DFT results

formula, space group, functional, result
C₁₇H₁₅N₂O₂, Cc, r2SCAN+rVV10, electron effective mass along b 13 m_e; electron effective mass along the c axis 22 m_e
GaSnO₂Cl, P2₁/m, r2SCAN+rVV10, effective mass of electrons along the crystallographic a axis 0.70 m_e; electron effective mass along b 1.6 m_e; m_e* (⊥ ab) 4.6 m_e
K₃InPu₂S₆, C2/m, r2SCAN+rVV10, effective mass of electrons along the crystallographic a axis 9.7 m_e; electron effective mass along b 18 m_e
NaAsF₄, P2₁/c, r2SCAN+rVV10, electron effective mass along the c axis 1.7 m_e; electron effective mass along b 3.8 m_e; effective electron mass along a* 18 m_e